DFT results

Calculations on ZrSnS3Te in P3m1 with rev-vdW-DF2 yield a density of states within about 0.4 eV of the Fermi level of 0.163 states/eV per atom.
With PBEsol, we obtain for the neutral O interstitial in Hf3Pd4Ge2Si2 in C2/m (33-atom cell, from the pure elements) a formation energy of -2.16 eV.
With MACE-MPA-0 (machine-learned potential), we obtain for a neutral Ag-on-Sn antisite (site 2 of 2) in AgSn2Sb3 in Cc (36-atom cell, from the pure elements) a formation energy of 0.30 eV.
Calculations on FeRh4Si2(10-11) surface in R-3m (3.5 Å film) with HSE06 yield a calculated band gap of 0.00 eV.
Calculations on Al substituting for Zn (site 2 of 3) in CaMg2Zn9 in C2/m (1 in 27) with GAM yield a density of states within about 0.4 eV of the Fermi level of 0.279 states/eV per atom.
With r2SCAN+rVV10, we obtain for In-site C (site 2 of 2) in In2Te5 in P1 (1 in 8) (remark: doubtful) a net spin moment of the cell of 0.333 μB and a largest spin moment on one atom of 0.049 μB.
Calculations on Al-site Zn in CuInAl in Ima2 (25% Zn) with WC yield a density of states within about 0.4 eV of the Fermi level of 0.329 states/eV per atom.
With r2SCAN+D4, we obtain for the (101) surface of Rb2TeO2F4 in I4/m (5.1 Å film) a calculated smallest direct gap of 4.278 eV.